Simulation summary

| Compound | Symmetry | Theory | Calculated blueshift of the absorption onset from the bandgap [eV] | Threshold energy for direct absorption of 10 per micrometer [eV] | Direct absorption coefficient at 589 nm [per μm] | Ideal solar cell efficiency η (thickness L = 0.5 μm, direct absorption) [%] |
|---|---|---|---|---|---|---|
| YAgP2Se6 | P-31c | r2SCAN+rVV10 shifted to the HSE06 gap | 0.18 | 3.00 | 0.00 | 10.1 |
| Cu2HgS | I-42d | r2SCAN shifted to the HSE06 gap | 0.01 | 1.98 | 14 | 32.7 |
| MgMnO4V | C2221 | r2SCAN+U shifted to the HSE06 gap | 0.01 | 3.19 | 0.00 | 9.0 |
| BaS4SiSn | P21/m | r2SCAN+rVV10 shifted to the HSE06 gap | 0.18 | 3.49 | 0.00 | 9.0 |
| S3TiTl2 | P21/m | r2SCAN+rVV10 shifted to the HSE06 gap | 0.12 | 1.80 | 18 | 27.3 |
| Au3CsTe2 | P-3m1 | r2SCAN shifted to the HSE06 gap+SOC | 0.20 | 2.78 | 0.00 | 12.3 |
| Ba3AlAs3 | Cmce | r2SCAN+rVV10 shifted to the HSE06 gap | 0.15 | 2.01 | 11 | 27.9 |
| AuMnS2Tl | Cmme | r2SCAN shifted to the HSE06 gap | 0.10 | 2.34 | 5.5 | 27.7 |
| O8P2SnW | C2/m | r2SCAN+U shifted to the HSE06 gap | 1.43 | 3.82 | 0.12 | 3.7 |
| O3PdSr | R-3c | r2SCAN shifted to the HSE06 gap | 0.12 | 1.52 | 73 | 29.7 |
| Cm5Tc2O12 | C2/m | r2SCAN shifted to the HSE06 gap | 0.05 | 1.23 | 4.3 | 30.4 |
| BaF8Sn2V | P-1 | r2SCAN+U shifted to the HSE06 gap | 0.29 | 3.92 | 0.031 | 10.8 |